| crystal | space group | theory | atomic volume [A^3/atom] |
|---|---|---|---|
| monoclinic Sr2Pt2Al | C2/c, no. 15 | r²SCAN | 23.7 |